DFT results

Formula	Space group	Case	Method	Remark	Result
Si2N2O on (001) silicon	-	Si atom (bonded to 2 O at 1.62 Å and 2 N at 1.73 to 1.78 Å; 4.2 Å into the amorphous Si2N2O from the interface) in a stack	PBEsol ΔSCF on HSE06 geometries	atoms' shifts narrowly missed their lab check; one small model of the interface; the frozen core made Si's shifts 12% too large in test molecules; includes this model's interface dipole	Si 2p binding energy shift relative to the average inside the Si layer 2.99 eV; initial-state component of the Si 2p chemical shift from the mean peak position inside the silicon 1.38 eV; final-state contribution to the Si 2p core-level shift relative to the mean line inside the silicon 1.61 eV
Σ5(210)[001] symmetric tilt GB in fcc Au	-	-	r²SCAN	-	closest Au-Au approach 2.73 Å
hydroxylated hexagonal La2O3(0001) surface with 10.0 OH/nm²	-	reaction O-H* + O-Hf(NMe2)3* → (O)2Hf(NMe2)2* + HNMe2 (later ligand exchange; following O-H* + Hf(NMe2)4 → O-Hf(NMe2)3* + HNMe2; the grafted Hf is bonded to one O and two OH of the surface), 1.20 nm² slab cell	rev-vdW-DF2//r2SCAN+rVV10	not checked against measurements	ΔE to the non-interacting products (reaction energy) 0.06 eV; ΔE_rxn (adsorbed products, before desorption) -0.53 eV; E_des (product) 0.59 eV
Si	-	complex of a vacancy and Ga at a substitutional site (V(Si)–Ga(Si)), charge 0, spin 1/2, about Cs symmetry, nucleus: Si with 4 Si at 2.36 Å, 5.92 Å from the atom with the most spin	PBEsol on HSE06 geometries	the isotropic part lacks core polarization	A_iso(²⁹Si) -13.2 MHz; ²⁹Si dipolar hyperfine coupling T (A∥ = a_iso + 2T) -1.38 MHz
antipolar orthorhombic ZrO2 (Pbca) with 6.25 cat.% La, 6.25 cat.% Ga and charge-compensating oxygen vacancies (3.12% of O sites)	-	zero stress, one Zr28La2Ga2O62 special quasirandom structure (SQS)	GGA-PBEsol	not checked against measurements	min(apc, bpc, cpc) 5.067 Å; bpc (apc ≤ bpc ≤ cpc) 5.122 Å; longest cell edge in the pseudocubic setting 5.217 Å
hydroxylated MgO(111), with 13.1 bridging OH per nm²	-	band of the umbrella of CH3 bonded to Si (3 modes per cell) at the reacting site after the step O-H* + SiMe3(NMe2) → O-SiMe3* + HNMe2, lateral cell size 0.9 nm²	rev-vdW-DF2	not checked against measurements; the product may have lower forms	out-of-plane IR intensity per cell 25 km/mol
Ti	#194	(0001) intrinsic stacking fault of type I2 with an H interstitial	r²SCAN	-	nearest-neighbour distance of H at the lowest-energy site in the fault 2.085 Å; nearest-neighbor distance of H far from the fault 2.084 Å; relaxation volume at a bulk-like site far from the fault plane 1.5 Å³
amorphous InGaZnO4 of low density (5.24 g/cm³)	-	In atom (neighbours O at 2.01, 2.06, 2.13 and 2.13 Å; nearest metal In at 3.17 Å; 2.3 Å from the defect) at an O vacancy (charge +1; the missing O was bonded to 2 In and 1 Zn; nearest metals Zn at 1.9 Å, In at 2.3 Å, In at 2.5 Å, Ga at 3.1 Å and Ga at 3.8 Å)	r²SCAN	not checked against measurements; a learned potential made the glass; this method's Ga and In couplings were 30 to 70% too small in two measured radicals; the isotropic part lacks core polarization; this form is never the stable one in HSE06	A_iso(¹¹⁵In) 367 MHz; smallest-magnitude eigenvalue of the In-115 hyperfine matrix 357 MHz; ¹¹⁵In hyperfine interaction along the principal axis of second-strongest coupling 359 MHz; principal hyperfine parameter Aii of ¹¹⁵In (largest in magnitude) 385 MHz
W(110) (clean surface)	-	reaction MoOF4 → MoF4* + O* at a full inhibitor layer of acetylacetone (enol) (bound by Hacac → C5H7O2* + ½ H2; 2.7 per nm²), 1.48 nm² supercell, gas pressure 10 Pa	transition-state theory on r2SCAN+rVV10	not checked against measurements; from a constrained structure, not a true saddle; the adsorbed precursor is ionized, so this holds only at about one per cell; with estimated vibrations	log₁₀ of the Arrhenius prefactor for the surface reaction starting from the adsorbed state, in s⁻¹, at 400 °C 10.7; log10(k/s⁻¹) from the adsorbed state at 400 °C 0.9
Si–Si bond-breaking reaction of F⁻ with Si(GeH3)2(OH)-SiH3, a cluster model for SiGe, in water	-	3 additional explicit H₂O, etchant at 1 mol L⁻¹, associative reaction path	PBE0-D3(BJ)/SMD//B3LYP-D4	this method missed its lab check	activation free energy at 25 °C (largest rise from the reactants or any earlier minimum) 76.7 kJ/mol; log10(k_Eyring/s⁻¹) per bond at 25 °C with 1 mol/L etchant -0.6
Ni_2/α-cristobalite SiO2(101), F coverage 4.9 per nm²	-	prior to any reaction with the substrate	GGA-PBEsol	the same calculation in r2SCAN+rVV10 missed its lab check; rests on an intact structure that is metastable against reacting with the surface; the flat form isn't level	energy of the heaped or upright form less the flat-lying form 0.23 eV
2H-MoS2	#194	Cr interstitial (Cr(i)), under the most favourable growth conditions for the dopant, Δμ_Cr = -0.43 eV relative to the elemental phase	r2SCAN+rVV10 with HSE06 band edges	a lower state may be missing; not checked against measurements	formation energy at the VBM for charge state +2 0.53 eV; formation energy at the VBM for charge state +1 0.73 eV; formation energy for EF in the middle of the band gap 1.47 eV
aqueous conversion of [MnF4(H2O)2]⁻ (octahedral, quintet) to [MnF4(H2O)]⁻ (square pyramidal, quintet)	-	water in the balanced reaction taken as liquid	r2SCAN-D4/SMD//B3LYP-D4 with no outer waters	not checked against measurements	standard Gibbs free energy change at 25 °C 3.5 kJ/mol
bare TiN(100)	-	full inhibitor layer of benzenethiol (bound by PhSH → C6H5S* + ½ H2), 1.78 nm² cell, 2.8 molecules per nm²	r2SCAN+rVV10	-	surface work function 3.99 eV
wurtzite Al0.67Sc0.33N(0001) capacitor with short-circuited Mo(110) electrodes	-	6 cation planes thick, ordered alloy with zigzag chains of the rarer cation, bcc Mo strained to fit the film, abrupt single-domain model, at the interface that the polarization points toward	r2SCAN+rVV10	not checked against measurements	areal density of contacts between scandium in the film and molybdenum in the electrode 15.7 per nm²; closest Sc(film)···Mo(electrode) contact 2.78 Å; interatomic distance averaged over Sc(film)···Mo(electrode) contacts 3.44 Å
hcp Co	P63/mmc	Cd on Co's site	RPBE	this method missed its lab check	lowest eigenvalue of the elastic dipole tensor (positive for lattice expansion) 10.5 eV; intermediate eigenvalue of the elastic dipole tensor (positive for lattice expansion) 10.5 eV; largest principal value of the elastic dipole tensor (positive for lattice expansion) 11.0 eV